DFT (PBEsol) predicts that a neutral Sb vacancy defect in skutterudite BaFe₄Sb₁₂ (34-atom host supercell) has an electronic density of states near the Fermi level (within about 0.4 eV) of 0.794 states/eV per atom, a spin polarization near the Fermi level of -8.04 %, a total spin magnetic moment of the cell of 0.698 μB and a largest on-site spin moment of 0.248 μB.